At the r²SCAN+rVV10 level, (cyclopentadienyl)tris(dimethylamido)hafnium adsorbed on a full inhibitor layer of 1,3-dimethylimidazol-2-ylidene (bound by IMe + H* → C5H9N2*; 0.8 per nm²) on amorphous HfO2 surface with an OH density of 6.7 nm⁻² (1.19 nm² cell) (remark: not checked against measurements; it binds more strongly between the inhibitors; one patch of a glass that a learned potential made) shows a molecular adsorption energy (negative if bound) of -1.37 eV.
At the rev-vdW-DF2 level, O on an outer site of S in free-standing monolayer TiS3 (remark: a lower bound, as the guest's own compounds aren't counted; not checked against measurements) shows a formation energy when neutral (Ti-rich, with O from O2 gas) of -2.75 eV and a formation energy when neutral (S-rich, with O from O2 gas) of -1.37 eV.
According to r2SCAN, a P_O center in low quartz (silica) (net spin 0 μB at charge +3 and 1 μB at charge +2) (remark: it has rearranged away from the named sites; one charge is never the lowest (negative U); an unsure charge correction) has a mass-weighted displacement ΔQ between the charge states (+3/+2) of 6.87 amu^½ Å and a largest displacement of an atom between the charge states (+3/+2) of 0.94 Å.
At the RPBE on rescaled rev-vdW-DF2 geometries level, a layer of atomic F on the Al/Sc-terminated Al3Sc(111) surface (4.6 F atoms/nm²) (remark: the same calculation in rev-vdW-DF2 missed its lab check on pure metals) shows a mean adsorption energy per F atom (F taken from gaseous HF minus ½ H2, negative if exothermic) of -1.49 eV.
According to harmonic transition-state theory on r²SCAN+rVV10//rev-vdW-DF2, the reaction MoO2Br* → MoOBr* + O* on Mo(321) (remark: the same calculation in rev-vdW-DF2 missed its lab check on barriers; no saddle was found on the path) has a log10 of the forward rate constant in s⁻¹ (200 °C) of 7.6, a log10 of the forward rate constant in s⁻¹ (300 °C) of 8.7, a log10 of the forward rate constant in s⁻¹ (400 °C) of 9.4 and a log10 of the backward rate constant in s⁻¹ (300 °C, per site at unit coverages) of 4.2.
According to HSE06 on r²SCAN+rVV10 geometries, zinc blende AlN co-doped with 16.7% Zn and 8.33% V on the cation sites (stress-free, one quasi-random Al36Zn8V4N48 cell) (remark: not checked against measurements; a structure has almost no gap, so the k-mesh may be too coarse) has an energy relative to the wurtzite phase of 86.1 meV per formula unit.
At the r²SCAN+rVV10 level, the reaction Si-O + HF → Si-F + H-O of one molecule with one Si-O bond in BPSG with an atomic ratio B:P:Si = 3:2:14 (modeled as Si28B6P4O75) (at one 1.61 Å bond picked as typical, with the attacked Si bonded to 4 O, and the leaving O to 2 Si at an angle of 137° to the bond) (remark: not checked against measurements; the glass is a bond-switching model) shows an energy of the molecule beside the bond before it reacts (relative to the free gas and the empty glass) of -0.31 eV.
At the binary-encounter-Bethe (BEB) theory on Hartree-Fock orbitals with an ωB97M-V threshold level, gaseous RuO(OH)2 (name: dihydroxooxoruthenium) (remark: not checked against measurements; Hartree-Fock's electronic state may differ from DFT's; a ground state's spin is unsure) shows a total electron-impact ionization cross section at 70 eV of 8.72 Å², a total electron-impact ionization cross section at 100 eV of 9.02 Å², a total electron-impact ionization cross section at 200 eV of 7.88 Å², a total electron-impact ionization cross section at 500 eV of 5.00 Å² and a total electron-impact ionization cross section at 1000 eV of 3.13 Å².